Computed values

formula	system	functional	remark	E_seg (best site, relative to the matching site in bulk TiSi2, negative if bound) [eV]
P substituted for Ti at the (113) twin boundary in TiSi2 (C54 structure)	1.4 at./nm² of solute, a < b < c	DFT-PBEsol	not checked against measurements	-2.39